Simulation summary

Calculations on a (0001)-oriented surface of rhombohedral Ca2NI [#166] with r2SCAN+rVV10 yield an E_surf of 0.50 J m⁻².

Calculations on a (10-14)-oriented surface of rhombohedral NaBiSe2 [#166] with r2SCAN+rVV10 yield an E_surf of 0.39 J m⁻².

With r2SCAN, we obtain for the (010) surface of CdZn2O3 [Cc] an E_surf of 1.05 J m⁻².

With r2SCAN+rVV10, we obtain for the (001) surface of BaYCuTe3 [Cmcm] an E_surf of 0.61 J m⁻².